PBE0 predicts that Cl substituting for O (4-fold site) in Na4MoN2O2 (P-1) (1 in 8) (remark: doubtful: differences from other cells or methods may come from unequal k-meshes, smearings or other settings) has a largest spin moment on one atom of 0.377 μB.
DFT (PBEsol) predicts that GdCu4Ga (F-43m, #216) has a largest spin moment on one atom of 6.781 μB.
DFT (r2SCAN) gives La2NiGeO6 (C2/m, #12) (remark: not the ground state) a largest spin moment on one atom of 1.675 μB.
hybrid DFT (HSE06) gives Hf substituting for V (site 3 of 3) in Ba2V3O9 (P21) (1 in 6) (remark: doubtful: differences from other cells or methods may come from unequal k-meshes, smearings or other settings) a largest spin moment on one atom of 0.836 μB.
hybrid DFT (HSE06) predicts that the (110) surface of CmO2 (Fm-3m) (9.5 Å film) has a largest spin moment on one atom of 5.931 μB.
DFT-LDA gives the (100) surface of RbMoPO5Cl (P4/nmm, #129) (9.7 Å film) a largest spin moment on one atom of 0.752 μB.
r2SCAN+rVV10 gives double perovskite Ba2CoReO6 (remark: not the ground state) a largest spin moment on one atom of 2.384 μB.
hybrid DFT (HSE06) predicts that Y6Mn2Al2PS13 (P1, #1) (remark: not the ground state) has a largest spin moment on one atom of 4.360 μB.
HSE03 predicts that neutral interstitial O (O_i) in Cs3IrF6 (C2/m, #12) (30-atom cell) (remark: doubtful: differences from other cells or methods may come from unequal k-meshes, smearings or other settings) has a largest spin moment on one atom of 0.764 μB.
hybrid DFT (HSE06) gives the (11-20) surface of La2NiCuO6 (R-3, #148) (5.4 Å film) a largest spin moment on one atom of 0.941 μB.
MN15-L predicts that Na2FeSe2 (Ibam, #72) (remark: not the ground state) has a largest spin moment on one atom of 3.520 μB.
N12 predicts that a neutral In monovacancy (VIn) (site 3 of 5) in ordered InP0.5As0.5 (Pmm2, #25) (32-atom cell) has a largest spin moment on one atom of 0.182 μB.